Calculated properties

crystal & case & functional & remark & activation barrier relative to the adsorbed state [eV] & energy of the TS referenced to the separated reactants [eV] & transition-state energy relative to the adsorbed products [eV] \\
\hline
Si(100)-(2×1):H with one H on each dimer atom & etch step (*Si)2(*SiH)SiH + HF(g) + H2O(g) → (*Si)(*SiH)SiHF + *SiH + H2O(g) (HF breaking the Si-Si back bond, with H2O as the proton's relay), 1.18 nm² surface cell & rev-vdW-DF2//r2SCAN+rVV10 & r2SCAN+rVV10 missed its lab check on barriers & 1.44 & 0.77 & 1.50 \\